Calculated properties

Q: What does r2SCAN+rVV10 give for the band of the antisymmetric N-H stretch of weakly hydrogen-bonded NH2 bonded to Si (mixed with the symmetric N-H stretch of hydrogen-bonded NH2 bonded to Si; one mode per cell) on amorphous Si3N4 at surface coverages of 4.3 nm⁻² for NH2 and 4.3 nm⁻² for NH (1.2 nm² cell) (remark: such values missed their lab check in r2SCAN+rVV10; one small patch, and a learned potential made the glass; rough for a hydrogen-bonded group)?
A: The anharmonic wavenumber ν̃_anh (Morse approximation) is 3358 cm-1.

Task: estimate the r2SCAN+rVV10 result for the band of the symmetric N-H stretch of weakly hydrogen-bonded NH2 bonded to Si (the lower in wavenumber of 2 such; 4 modes per cell) at the reacting site before the step N-H* + HfCl4 → N-HfCl3* + HCl on α-cristobalite SiO2(101) with 4.9 NH2 per nm² (1.6 nm² cell) (remark: such values missed their lab check in r2SCAN+rVV10; one of several forms of this termination; rough for a hydrogen-bonded group).
Answer: anharmonic wavenumber ν̃_anh (Morse approximation) 3252 cm-1